Calculated properties

Task: estimate the r2SCAN with HSE06 band edges result for Co at the In position in cubic ordered In0.25Al0.75As (P-43m) (ordered alloy) (remark: this method missed its lab check).
Answer: lower limit of the stable charge states -1 e

Q: What does DD-RSH-CAM give for interstitial Ta in tetragonal ordered Mg0.5Zn0.5Se (P-4m2) (ordered alloy) (remark: a lower state may be missing; this method missed its lab check)?
A: The lower limit of the stable charge states is 0.00 e.

Task: estimate the HSE06 result for Fe at the Al position in monoclinic Al7BN8 (Cm) (atomically ordered alloy, substitution at the 4b Wyckoff site, 4 neighbouring N atoms, average site–N distance 1.90 Å) (remark: a charge may not be stable; the carriers may be the host's own; a further charge may be stable; this method missed its lab check).
Answer: lower limit of the stable charge states -2 e

Q: What does HSE06 give for Nb on Sc's site in cubic Sc2O3 (Ia-3) (on the 8a site with 6 O neighbours at a mean 2.12 Å) (remark: a charge may not be stable)?
A: The lower limit of the stable charge states is -2 e.